With PET-OMat-S (machine-learned potential), we obtain for indium monoantimonide(001) (No. 205) (4.0 Å slab) a surface energy per unit area of 0.22 J/m^2. With DFT (PBE), we obtain for tantalum(III) nitride(10-10) (No. 189) (10.6 Å slab) a surface energy per unit area of 3.28 J/m^2.